| Crystal | Space group | Case | Method | Remark | Result |
|---|---|---|---|---|---|
| BaCuScS3 | Cmcm, orthorhombic | - | HSE06 | with a line 90% as strong at 237 cm⁻¹ | position of the strongest Raman peak between 150 and 450 cm⁻¹ (HSE06) 261 1/cm |
| Al3O3(PO4) | R3m, rhombohedral | - | HSE06 | with a line 74% as strong at 355 cm⁻¹ | position of the strongest Raman peak between 150 and 450 cm⁻¹ (HSE06) 442 1/cm |
| CuBeGaSe3 | Cc, monoclinic | window: 150 450 | HSE06 | - | position of the strongest Raman peak between 150 and 450 cm⁻¹ (HSE06) 198 1/cm; HSE06 differential Raman cross section per unit volume of the most intense peak between 150 and 450 cm⁻¹ 1177.1 10⁻⁹ per cm and steradian; HSE06 Raman efficiency summed over all non-longitudinal modes between 150 and 450 cm⁻¹ 2965.2 10⁻⁹ per cm and steradian; area of the dominant Raman band in the 150–450 cm⁻¹ window normalised to the whole-spectrum area, from the HSE06 hybrid functional 33 %; highest Γ-point phonon frequency without LO–TO splitting (HSE06) 514 1/cm |
| arsenopyrite-type RuSbS | - | - | HSE06 | with a line 73% as strong at 318 cm⁻¹ | position of the strongest Raman peak between 150 and 450 cm⁻¹ (HSE06) 328 1/cm |